Calculated properties

Compound	Space group	Case	Method	Result	measured
WTe2	P6_3/mmc	-	HSE06+D3, of the electrons alone, at long wavelengths	birefringence 0.835; refr. index 3.919	-
TiO7N2	Cmc2_1	-	r2SCAN+rVV10	crystallographic density D_x 2.60 g/cc; energy relative to the most stable decomposition products 66 meV atom⁻¹; cohesion energy 4.57 eV atom⁻¹	-
GaNaTe2	Cmc2_1	-	r2SCAN, for one domain at 0 K	absolute c-axis piezoelectric strain coefficient d_33 17.8 pC/N	-
Cs3Bi	Fm-3m	-	r2SCAN+rVV10	crystallographic density D_x 5.15 g/cc; energy relative to the most stable decomposition products -107 meV atom⁻¹; cohesion energy 1.76 eV atom⁻¹	density 4.92 g/cm³ (β)
Zr4O5F	P-42m	-	r²SCAN	signed spin polarisation of the current (majority +, minority −) 0.00 %; minimum plasma energy ħω_p over all directions 1.10 eV; highest Drude plasma frequency along any direction 3.63 eV; ρ × λ 39.1 10⁻¹⁶ Ω m²; best-axis ρλ product 27.2 10⁻¹⁶ Ω m²; highest ρλ among the transport axes 301.9 10⁻¹⁶ Ω m²	-
cubic Hf3N4	I-43d	-	phonons at Γ and the response to a field (r2SCAN)	total (electronic + ionic) dielectric constant passed to AMSET 41.0; effective polar optical phonon energy 74 meV	-
In2Ca4N	I4_1/amd	-	GGA-PBEsol	magnetic moment per atom 0.0 Bohr magnetons per atom	-
TaBO4	I41/amd	temperature: 300, grain: 1000	Boltzmann equation in r2SCAN	average lattice thermal conductivity at 300 K from the Boltzmann transport equation with r2SCAN 46.14 W m⁻¹ K⁻¹; lowest directional κ_L at 300 K (r2SCAN, phonon BTE) 43.16 W m⁻¹ K⁻¹; lattice thermal conductivity anisotropy ratio κ_max/κ_min at 300 K (BTE, r2SCAN) 1.21; average frequency-normalised phonon linewidth at 300 K (Boltzmann transport, r2SCAN) 0.65 %; wave-like tunneling fraction of the lattice thermal conductivity at 300 K from the Boltzmann transport equation with r2SCAN 0.99 %; isotropically averaged lattice contribution to the thermal conductivity at 300 K for a crystallite size of 1000 nm (Boltzmann equation, r2SCAN functional) 35.26 W m⁻¹ K⁻¹	-
CoAgO2	P6_3/mmc	-	AMSET (on r2SCAN+U's bands)	μ_e in the photodiode 117.3 cm²/(V s); μ_p in the photodiode 7.8 cm²/(V s)	-
RhGaCu2O4	P-3m1	temperature: 300	r2SCAN+U	phonon thermal conductivity κ_ph in the direction where it is highest, from the Boltzmann equation with r2SCAN+U at 300 K 42.00 W m⁻¹ K⁻¹; directionally averaged isotopically pure lattice thermal conductivity κ_lat at 300 K from the Boltzmann transport equation with r²SCAN+U 35.22 W m⁻¹ K⁻¹; four-phonon scattering fraction for heat-carrying modes at 300 K from the Boltzmann transport equation with r2SCAN+U 12.6 %; thermal-conductivity-weighted median phonon mean free path Λ_50 at 300 K (Boltzmann transport, r2SCAN with Hubbard U) 121.6 nm; r2SCAN+U phonon thermal conductivity in the a direction at 300 K from Boltzmann transport theory 30.91 W m⁻¹ K⁻¹; lattice thermal conductivity along the b axis at 300 K (BTE, r2SCAN+U) 30.91 W m⁻¹ K⁻¹	-
PaCe3Ba3KAs8	R-3m	-	r²SCAN	ΔH_f -1.4 eV atom⁻¹	-
Li2AlB2	R-3m	-	r2SCAN+rVV10	ΔH_f -0.1 eV atom⁻¹	-
zincblende BeSe	-	-	HSE	theoretical smallest valence-to-conduction band separation at the same k-point 5.43 eV; crystallographic density D_x 4.28 g/cc; energy relative to the most stable decomposition products -939 meV atom⁻¹	smallest direct gap 5.5 eV (zincblende, direct gap at zone centre), density 4.315 g/cm³ (sphalerite)
GaVO4	P3121	-	r²SCAN	bulk modulus B_0 16 GPa	-
KLiO	Cmce	-	r²SCAN	theoretical VBM–CBM gap 3.2 eV	-
In3AgLa6Te14	P3	temperature: 300	r²SCAN	κ_L along c at 300 K (r2SCAN-BTE) 0.45 W m⁻¹ K⁻¹	-